First-principles data

ordered K₃CuI₀.₅Br₁.₅ (C2) by r2SCAN meta-GGA (remark: without LO-TO splitting) → maximum zone-center phonon frequency (no LO-TO splitting) 136 cm⁻¹
Heusler InCu₂Gd by r2SCAN meta-GGA (remark: without LO-TO splitting) → maximum zone-center phonon frequency (no LO-TO splitting) 158 cm⁻¹
Be4ZnSe5 (R3m) by DFT (PBEsol) (remark: without LO-TO splitting) → maximum zone-center phonon frequency (no LO-TO splitting) 563 cm⁻¹
Pb₃Sn₂Se₂Te₃ (R3m), -0.8% uniaxial strain parallel to [11̄00] by MACE-MPA-0 (machine-learned potential) (remark: without LO-TO splitting) → maximum zone-center phonon frequency (no LO-TO splitting) 152 cm⁻¹
HfK₂TeO₆ (Fm3̄m) by DFT (PBEsol) (remark: without LO-TO splitting) → maximum zone-center phonon frequency (no LO-TO splitting) 828 cm⁻¹
BiLi₂CsBr₆ (R3̄), +1% (101̄0) biaxial strain by r2SCAN meta-GGA (remark: without LO-TO splitting) → maximum zone-center phonon frequency (no LO-TO splitting) 244 cm⁻¹
Cu₂NiIr (Pmm2) by PET-OMat-S (machine-learned potential) (remark: without LO-TO splitting) → maximum zone-center phonon frequency (no LO-TO splitting) 240 cm⁻¹
Ag₂Mg₂Ba (I4/mmm) by HSE06 hybrid DFT (remark: without LO-TO splitting) → maximum zone-center phonon frequency (no LO-TO splitting) 205 cm⁻¹
ZnNiRhCa₂ (Imm2) by HSE06 hybrid DFT (remark: without LO-TO splitting) → maximum zone-center phonon frequency (no LO-TO splitting) 210 cm⁻¹
AsSeCl (P3m1), +1.5% (0001) biaxial strain by r²SCAN+D3(BJ) (remark: without LO-TO splitting) → maximum zone-center phonon frequency (no LO-TO splitting) 272 cm⁻¹
Sn4STe3 (R-3m), +2% uniaxial strain along [11-20] by r2SCAN meta-GGA (remark: without LO-TO splitting) → maximum zone-center phonon frequency (no LO-TO splitting) 180 cm⁻¹
sulfurous dichloride (P2₁/m), at a pressure of 1 GPa by HSE06+D3(BJ) (remark: without LO-TO splitting) → maximum zone-center phonon frequency (no LO-TO splitting) 1273 cm⁻¹
tellurium disulfide (R3̄m) by DFT-LDA (remark: without LO-TO splitting) → maximum zone-center phonon frequency (no LO-TO splitting) 291 cm⁻¹
ScNbRuFe (F-43m) by HSE06 hybrid DFT (remark: without LO-TO splitting) → maximum zone-center phonon frequency (no LO-TO splitting) 293 cm⁻¹
VRb₂Cl₃F (Immm), +0.8% uniaxial strain parallel to [001] by DFT (PBEsol) (remark: not the ground state; without LO-TO splitting) → maximum zone-center phonon frequency (no LO-TO splitting) 342 cm⁻¹
AlB2-type magnesium diboride, [11̄00]–[112̄0] shear strain: +3% by DFT (PBEsol) (remark: without LO-TO splitting) → maximum zone-center phonon frequency (no LO-TO splitting) 691 cm⁻¹